the reaction HCOOH* → COOH* + H* on Ru(0001) precovered with 3.1 Me-amd per nm² (1.59 nm² cell, Me-amd: N,N'-dimethylacetamidinate) was studied in rev-vdW-DF2 (remark: this method missed its lab check on clean surfaces' barriers; any barrier to entering the layer is left out), where its transition-state energy relative to the gas-phase reactant equals -0.10 eV. Within RPBE//rev-vdW-DF2, H transfer from adsorbed CH3CH2I to the surface, leaving adsorbed CH2CH2I, on Ir(111) already bearing 1.9 MeCp ligands per square nanometer (cell cross-section 1.61 nm^2) (remark: any barrier to entering the layer is left out; further bonds break past the saddle) is found to have a transition-state energy relative to the gas-phase reactant of 0.85 eV.